DFT results

At the PBE level, monoclinic Cd5Be3Te8 (Cm) shows a mean bond length between the Be site and its 4 nearest neighbours of 2.528 angstrom. At the PBEsol level, monoclinic Be2Zn2STe3 (Cm) shows a mean bond length between the Be site and its 4 nearest neighbours of 2.367 angstrom.